Simulation summary

thortveitite-type Mg₂P₂O₇, +1.6% biaxial strain in the (001) plane, other dimensions held / PBE0@PBE / theoretical energy gap 8.0 eV
Cd3SeTe2 (P3m1) / HSE06@PBE / theoretical energy gap 1.1 eV
Ni₃In₂Sb₂ (Cm, No. 8), +3% biaxial strain in the (010) plane, other dimensions held / r²SCAN / theoretical energy gap 0.0 eV
Sr2ZrRuO6 (I4/m) / LAK / theoretical energy gap 0.0 eV
W₃MoS₄Se₄ (Cm, No. 8), +1.6% biaxial strain in the (100) plane / PBE0@PBE / theoretical energy gap 1.9 eV
LaIr₃ (R3̄m, No. 166), +1.6% biaxial strain in the (0001) plane, other dimensions held / optB88-vdW / theoretical energy gap 0.0 eV; vs lab value: unstrained LaIr3 (R-3m): band gap 0 eV (a metal, no gap)
Ti₂NbN₃ (C2/m, No. 12), +2.4% shear strain between [010] and [100] / r²SCAN / theoretical energy gap 0.0 eV
ZrSi₅Ge₆ (P3m1, No. 156) / HSEsol / theoretical energy gap 0.5 eV
K₂HF (P4/mmm, No. 123), +3% biaxial strain in the (110) plane, other dimensions held / GW (G0W0 from PBE) / theoretical energy gap 6.7 eV
2H-Si, -1% uniaxial strain along [1-100] / GGA-PBEsol (remark: doubtful: the gap is so narrow that the bands may be crossed or inverted) / theoretical energy gap 0.1 eV; vs lab value: unstrained Si (4H, P63/mmc): optical gap 1.2 eV (single crystal)
RuPdTiSi6 (P3m1) / GGA-PBE / theoretical energy gap 0.0 eV
GeSi₉ (Cm, No. 8), -2% uniaxial strain along [010] / GFN1-xTB (tight binding) / theoretical energy gap 0.4 eV
RbAu3Se2 (P-3m1) / HSE06@PBE / theoretical energy gap 1.7 eV
Cs2SrZnBr6 (I4/m) / GGA-PBE / theoretical energy gap 2.8 eV
Mg3Zn2Cd3Te8 (Pm) / GGA-PBEsol / theoretical energy gap 1.0 eV
BaPbZr2O6 (Pmm2) / HSE06@PBE / theoretical energy gap 4.9 eV